With r2SCAN+rVV10, we obtain for hexagonal V2AlC (0001) on a cubic BP (110) substrate a minimum distance across the interface d_min of 2.14 angstrom and an interfacial dipole of -0.479 eV. Calculations on hexagonal Pd2Si (10-10) on a hexagonal Sr (10-10) substrate, fit 2 with r2SCAN+rVV10 yield a minimum distance across the interface d_min of 2.85 angstrom and a work function difference (film minus the substrate) of 2.02 eV. With r2SCAN+rVV10, we obtain for fcc Au (110) on a rhombohedral ZnPtF6 (12-32) substrate a minimum distance across the interface d_min of 2.39 angstrom and an interfacial dipole of -1.68 eV. Calculations on Immm RbO(011) on R-3m SrZrN2(10-14), fit 2 with r2SCAN+rVV10 yield a separation work of 0.337 J m⁻², a minimum distance across the interface d_min of 2.57 angstrom and an interfacial dipole of -1.90 eV. Calculations on antiperovskite Ti3AlN (100) on a trigonal BaMg2Bi2 (0001) substrate with r2SCAN+rVV10 yield a minimum distance across the interface d_min of 2.68 angstrom and an interfacial dipole of 0.858 eV. With r2SCAN+rVV10, we obtain for fcc Al (111) on a rhombohedral CaPdF6 (01-12) substrate (remark: this method failed a lab check: work of separation) a separation work of 5.71 J m⁻². With r2SCAN+rVV10, we obtain for Pm-3m PrHg(110) on I4/mmm CaO2(001) (remark: this method failed a lab check: work of separation) a separation work of 5.91 J m⁻². Calculations on orthorhombic Cs2P3 (111) on a tetragonal GeO2 (110) substrate with r2SCAN+rVV10 yield a separation work of 0.622 J m⁻², a minimum distance across the interface d_min of 2.96 angstrom and an interfacial dipole of -3.04 eV.